## MoO3 (amorphous, OH: 4.1 nm⁻², Mo native oxide model) vs SiO2 (amorphous, OH: 4.1 nm⁻²), initial uptake of tricarbonyl(1,3-cyclohexadiene)ruthenium with no inhibitor, p_precursor = 10 Pa
transition-state theory on HSE06-D3(BJ)//r2SCAN+rVV10 (no better than guessing on published processes) results
remark: r2SCAN+rVV10 missed its lab check on sticking probabilities; first steps on ideal surfaces, not a film's selectivity; one patch of a glass that a learned potential made; the limits are for a further step that takes 1 s or no time; the slab has a lower form; this approach missed its lab check on selectivity; uptake on SiO2 may be too low; uptake on oxidised Mo is rough
log₁₀ of uptake rate on oxidized Mo over SiO2 (lower limit, 150 °C): -1.4
log₁₀ of uptake rate on oxidized Mo over SiO2 (lower limit, 250 °C): -3.6
log₁₀ of uptake rate on oxidized Mo over SiO2 (lower limit, 350 °C): -3.3
upper limit of lg(R_Mo,ox/R_SiO2) at T = 150 °C: 9.4
upper limit of lg(R_Mo,ox/R_SiO2) at T = 250 °C: 8.3
upper limit of lg(R_Mo,ox/R_SiO2) at T = 350 °C: 6.8